Task: estimate the ωB97X-D3(BJ) result for the exit-channel complex of the gas-phase HfF4 + Si2H6 → Hf(SiH3)F3 + SiH3F silylation (singlet).
Answer: S − ΣS(free reactants) at 298 K, 1 bar -119.7 J/(mol K) and Hirshfeld charge of the first reactant fragment -0.13 e

Task: estimate the ωB97X-D3(BJ) result for the reactant complex of the gas-phase ligand exchange Ru(C2H5)Cp(CO)2 + AlCl3 → RuCpCl(CO)2 + Al(C2H5)Cl2 (singlet).
Answer: S − ΣS(free reactants) at 298 K, 1 bar -166.8 J/(mol K), length of the extra oxygen-aluminum bond connecting the two reaction partners 1.97 angstrom, Mayer bond order of the additional O–Al bond between the two reactants 0.48 and Hirshfeld charge of the first reactant fragment 0.29 e